Crystal	Symmetry	Case	Method	Result	experiment
tetragonal Ta2Se	#129	-	r2SCAN+rVV10	density of states within about 0.4 eV of the Fermi level 0.512 states/eV per atom	-
cubic NiFe3	#225	neutral nickel-site vacancy, periodic cell with 32 atoms	rSCAN	density of states within about 0.4 eV of the Fermi level 0.560 states/eV per atom; spin polarisation near the Fermi level -51.60 %; net spin moment of the cell 72.65 μB; largest spin moment on one atom 2.989 μB	-
rhombohedral AlBSb2	#160	neutral aluminum-site vacancy, periodic cell with 28 atoms	r²SCAN	density of states within about 0.4 eV of the Fermi level 0.184 states/eV per atom	-
cubic Zn2RuLi	#225	neutral zinc-site vacancy, periodic cell with 32 atoms	r2SCAN+SOC	density of states within about 0.4 eV of the Fermi level 0.525 states/eV per atom	-
trigonal GeSi4C	#156	-	DFT-LDA	density of states within about 0.4 eV of the Fermi level 0.105 states/eV per atom	-
NaCl-type SnP	-	antimony substitutional on tin, on 1 of 16 sublattice sites	r²SCAN	density of states within about 0.4 eV of the Fermi level 0.312 states/eV per atom	-
monoclinic Al6NbTa	#12	neutral aluminum-site vacancy (next to 8 Al, 2 Nb and 2 Ta), periodic cell with 24 atoms	AM05	density of states within about 0.4 eV of the Fermi level 0.359 states/eV per atom	-
hexagonal MnScO3	#185	-	GGA-PBEsol	density of states within about 0.4 eV of the Fermi level 0.139 states/eV per atom; spin polarisation near the Fermi level -3.37 %; largest spin moment on one atom 3.459 μB	ordered moment = 4 μB (hexagonal, for Mn, 4.2 K, approximate)
tetragonal WGeSi	#107	-	WC	density of states within about 0.4 eV of the Fermi level 0.196 states/eV per atom	-
trigonal FeCo	#156	nickel substitutional on cobalt (site 2 of 3), with 16.7% nickel	GGA-PBEsol	density of states within about 0.4 eV of the Fermi level 1.406 states/eV per atom; spin polarisation near the Fermi level -12.57 %; net spin moment of the cell 20.69 μB; largest spin moment on one atom 2.223 μB	-
tetragonal Al3Zr	-	mercury substitutional on aluminum (site 3 of 3), with 4.17% mercury	r²SCAN	density of states within about 0.4 eV of the Fermi level 0.251 states/eV per atom	-
calcite-type FeCO3	-	-	DFT-LDA	density of states within about 0.4 eV of the Fermi level 0.722 states/eV per atom; spin polarisation near the Fermi level -99.99 %; largest spin moment on one atom 3.388 μB	ordered moment = 5 μB (calcite type, for Fe, neutron diffraction)
ZrTiN2	R-3m	Fe substituting for Ti, 1 in 7	GGA-PBE	density of states within about 0.4 eV of the Fermi level 0.391 states/eV per atom; spin polarisation near the Fermi level -12.78 %; net spin moment of the cell 3.243 μB; largest spin moment on one atom 3.045 μB	-
tetragonal Ru2YSi2	#139	neutral yttrium-site vacancy, periodic cell with 25 atoms	GGA-PBE	density of states within about 0.4 eV of the Fermi level 0.517 states/eV per atom	-
trigonal V2Nb3Ta3N8	#156	-	rSCAN	density of states within about 0.4 eV of the Fermi level 0.105 states/eV per atom	-
cubic Cu	#225	-	GGA-PBE	density of states within about 0.4 eV of the Fermi level 0.325 states/eV per atom	-